Computed values

Q: What does MACE-MPA-0 (machine-learned potential) give for the tetragonal HfNbMn2 (110) surface (P4/mmm, no. 123) (8.7 Å thick film)?
A: The surface energy is 1.97 J/m².

Task: estimate the optB88-vdW result for a Mg dopant on a Sc site in tetragonal ScHf2Pt2 (P4/mbm, no. 127) (1 out of 6).
Answer: density of states within about 0.4 eV of the Fermi level 0.877 states/eV per atom

Q: What does HSE06 hybrid DFT give for the (100) surface of K2PtSb2 (Cmcm) (6.9 Å film) (remark: doubtful: the cells may differ in a second way, such as a distortion that only some of them made, so their differences needn't come from the stated change)?
A: The computed band gap is 1.56 eV.

Q: What does DFT (PBEsol) give for BaPb2PdO4 (I4/mmm) (remark: doubtful: the cell and its end members may not have kept one structure)?
A: The energy of mixing from Ba3PdO4 and Pb3PdO4 in the I4/mmm structure is 52.93 meV/atom.

Q: What does DFT (PBEsol) give for the monoclinic MgCu2SiSSe3 (010) surface (Cm, no. 8) (7.9 Å thick film)?
A: The surface energy is 0.57 J/m².

Q: What does HISS give for Y2ScIn3Se6 (C2/m)?
A: The computed band gap is 1.12 eV.

Q: What does DFT (PBEsol) give for neutral O in an interstitial position in tetragonal Hf4FePt (P4/mcc, no. 124) (24 atoms per supercell, pure elements as reference)?
A: The defect formation energy is -4.29 eV.

Q: What does r2SCAN+SOC give for a Ta dopant on a Hf site in trigonal HfNiAuAl (P-3m1, no. 164) (1 out of 8)?
A: The substitution energy is 1.35 eV.

Q: What does r2SCAN meta-GGA give for a neutral Rh vacancy (next to 6 Mo and 6 Rh) in MoRh2 (Cmcm) (36-atom cell, Rh-rich)?
A: The defect formation energy is 2.65 eV.

Task: estimate the r2SCAN meta-GGA result for the cubic NbMnCoGa (110) surface (F-43m, no. 216) (10.4 Å thick film) (remark: doubtful).
Answer: work function 4.49 eV

Task: estimate the PET-OMat-S (machine-learned potential) result for monoclinic Sn4GeSiC2 (Pm, no. 6) (remark: doubtful: the cell and its end members may not have kept one structure).
Answer: energy of mixing from Ge5SiC2 and Sn5SiC2 in the Pm structure -24.41 meV/atom

Task: estimate the AM05 result for MgWPd6 (P4/mmm).
Answer: density of states within about 0.4 eV of the Fermi level 0.467 states/eV per atom

Task: estimate the r2SCAN meta-GGA result for Bi3GaO6 (P21/c).
Answer: volume 13.9 Å³ per atom

Task: estimate the DFT (PBEsol) result for the (100) surface of SrPd2GaSi (P4/nmm) (4.3 Å film).
Answer: work function 3.44 eV

Task: estimate the r2SCAN meta-GGA result for the hexagonal SrCuGe (11-20) surface (P-6m2, no. 187) (6.2 Å thick film).
Answer: work function 3.12 eV

Q: What does r2SCAN+D3(BJ) give for tetragonal Na3BrI2 (I4/mmm, no. 139)?
A: The computed band gap is 4.43 eV.

Task: estimate the r2SCAN meta-GGA result for a Pt dopant on an Ag site in cubic MgIrAgIn (F-43m, no. 216) (1 out of 8).
Answer: density of states within about 0.4 eV of the Fermi level 0.359 states/eV per atom

Q: What does PET-MAD-S 1.6 (machine-learned potential) give for the tetragonal LaYBi (100) surface (P4/nmm, no. 129) (9.2 Å thick film)?
A: The surface energy is 0.97 J/m².

Task: estimate the AM05 result for neutral interstitial Se in rhombohedral Ni3InSnSe2 (R-3m, no. 166) (supercell size: 28 atoms).
Answer: density of states within about 0.4 eV of the Fermi level 0.471 states/eV per atom

Task: estimate the DFT (PBEsol) result for the (111) surface of Ca2RuH6 (Fm-3m) (8.2 Å film).
Answer: electron affinity 1.51 eV

Task: estimate the TASK result for neutral H in an interstitial position in trigonal SrCoO6At (P312, no. 149) (supercell size: 27 atoms) (remark: doubtful: differences from other cells or methods may come from unequal k-meshes, smearings or other settings).
Answer: largest spin moment on one atom 3.209 μB

Q: What does DFT (PBEsol) give for a neutral Cd vacancy (site 5 of 6) in MgCd6Se6Te (R3m) (42-atom cell)?
A: The computed widest gap near the Fermi level is 0.455 eV and the computed gap between filled and empty levels is 0.000 eV.

Task: estimate the SCAN+rVV10 result for trigonal InGaGe2Te6 (P312, no. 149).
Answer: volume 30.9 Å³ per atom

Task: estimate the r2SCAN meta-GGA result for monoclinic VAs4 (C2/c, no. 15).
Answer: density 6.030 g/cm³, mean distance to the nearest neighbour 2.435 Å, lattice constant a 5.657 Å, lattice constant b 11.66 Å, lattice constant c 6.243 Å and β of the conventional cell 110.3 °